Computed values

r2SCAN+rVV10 predicts that (0001)-oriented wurtzite Al0.67Sc0.33N between shorted (111)-oriented aluminum electrodes (8 cation planes thick, ordered alloy with zigzag chains of the rarer cation, fcc Al strained to fit the film, abrupt single-domain model, with 1/3 F added for each outermost cation at its top interface, polarized toward the top interface) (remark: not checked against measurements; an electrode reconstructed; an electrode reconstructed in the reference capacitor; includes any change in the interface's reconstruction) has an energy change from the stoichiometric interface (relative to F2 at 0 K, uncorrected) of -4.45 eV per F added. RPBE on r2SCAN+rVV10 geometries predicts that a shorted FeCAP made of (001)-oriented Pca21 Hf0.5Zr0.5O2 and Mo(110) electrodes (monodomain layer 8 cation planes thick, ordered cation sublattice, abrupt junctions, bcc Mo strained to be commensurate with the layer, P measured from cubic fluorite, F-rich upper interface (1/2 extra per outermost cation), polarized toward it) (remark: not checked against measurements; includes any change in the interface's reconstruction) has an energy change from the stoichiometric interface (relative to F2 at 0 K, uncorrected) of -3.64 eV per F added. PBEsol with a finer k-mesh on r2SCAN+rVV10 geometries gives a shorted FeCAP made of (111)-oriented Pca21 Hf0.5Zr0.5O2 and Ru(0001) electrodes (hcp ruthenium strained onto a cation-ordered film of 6 cation planes, sharp-interface monodomain model, P relative to the cubic CaF₂-type structure, 1/2 fluorine atom inserted per terminal cation at the upper interface, polarized from top to bottom) (remark: not checked against measurements; includes any change in the interface's reconstruction) an energy change from the stoichiometric interface (relative to F2 at 0 K, uncorrected) of -3.06 eV per F added. PBEsol with a finer k-mesh on r2SCAN+rVV10 geometries gives the short-circuited TiN(111)/Pca2_1-Hf0.5Zr0.5O2(001)/TiN(111) heterostructure with each electrode terminated by its Ti plane (8 cation planes across the film, ordered alloy, misfit taken up by straining the rock-salt TiN, abrupt single-domain approximation, P measured from cubic fluorite, 1/2 F inserted per terminal cation at the top interface, upward polarization) (remark: not checked against measurements; the reference film became distorted at an interface; includes any change in the interface's reconstruction) an energy change from the stoichiometric interface (relative to F2 at 0 K, uncorrected) of -4.57 eV per F added.